Calculated properties

NaPrO2 (I41/amd), V(Pr)
functional: r²SCAN with HSE06 band edges
emission width at 300 K (electron capture at charge -2): 0.59 eV